DFT results

Formula & Method & Remark & Result \\
\hline
junction between AlAs$_{1-x}$Sb$_{x}$ (x = 0.9375) and InAs$_{0.125}$P$_{0.5625}$Sb$_{0.3125}$, strained to Al$_{0.0625}$Ga$_{0.9375}$Sb (001) & HSE06+SOC & - & VBO (AlAs$_{0.0625}$Sb$_{0.9375}$ relative to InAs$_{0.125}$P$_{0.5625}$Sb$_{0.3125}$) 0.0314 eV; calculated band gap of AlAs$_{0.0625}$Sb$_{0.9375}$ 1.51 eV \\
junction between Cd$_{x}$Zn$_{1-x}$O (x = 0.125) and ZnO, strained to ZnO (10$\bar{1}$0) & HSE06+SOC & this method failed a lab check: barrier for holes & VBO (Cd$_{0.125}$Zn$_{0.875}$O relative to ZnO) 0.0539 eV \\
junction between Al$_{x}$Ga$_{1-x}$N (x = 0.9375) and In$_{x}$Al$_{1-x}$N (x = 0.0625), strained to Al$_{0.25}$Ga$_{0.75}$N (10$\bar{1}$0) & HSE06+SOC & this method failed a lab check: barrier for holes & VBO (Al$_{0.9375}$Ga$_{0.0625}$N relative to In$_{0.0625}$Al$_{0.9375}$N) -0.193 eV \\
junction between In$_{x}$Ga$_{1-x}$N (x = 0.0625) and AlN, strained to GaN (0001) & HSE06+SOC & this method failed a lab check: barrier for holes & VBO (In$_{0.0625}$Ga$_{0.9375}$N relative to AlN) 0.574 eV \\
junction between Al$_{x}$Ga$_{1-x}$N (x = 0.3125) and Al$_{x}$Ga$_{1-x}$N (x = 0.75), strained to GaN (0001) & HSE06+SOC & this method failed a lab check: barrier for holes & VBO (Al$_{0.3125}$Ga$_{0.6875}$N relative to Al$_{0.75}$Ga$_{0.25}$N) 0.192 eV \\
Ge/Al0.75Ga0.25As on Ge(110) & HSE06+SOC & - & VBO (Ge relative to Al$_{0.75}$Ga$_{0.25}$As) 1.09 eV; calculated band gap of Ge 0.716 eV; calculated band gap of Al$_{0.75}$Ga$_{0.25}$As 1.95 eV \\
junction between K$_{x}$Na$_{1-x}$TaO$_{3}$ (x = 0.5) and LaSc$_{x}$Lu$_{1-x}$O$_{3}$ (x = 0.25), strained to BiScO$_{3}$ (001) & a dielectric-dependent hybrid+SOC & - & VBO (K$_{0.5}$Na$_{0.5}$TaO$_{3}$ relative to LaSc$_{0.25}$Lu$_{0.75}$O$_{3}$) -0.474 eV; calculated band gap of K$_{0.5}$Na$_{0.5}$TaO$_{3}$ 3.78 eV; calculated band gap of LaSc$_{0.25}$Lu$_{0.75}$O$_{3}$ 6.31 eV \\
In0.9375Al0.0625As0.875Sb0.125/In0.3125Al0.375Ga0.3125As0.6875Sb0.3125 on In0.3125Al0.375Ga0.3125As0.6875Sb0.3125(001) & HSE06+SOC & - & VBO (In$_{0.9375}$Al$_{0.0625}$As$_{0.875}$Sb$_{0.125}$ relative to In$_{0.3125}$Al$_{0.375}$Ga$_{0.3125}$As$_{0.6875}$Sb$_{0.3125}$) 0.131 eV; calculated band gap of In$_{0.9375}$Al$_{0.0625}$As$_{0.875}$Sb$_{0.125}$ 0.257 eV \\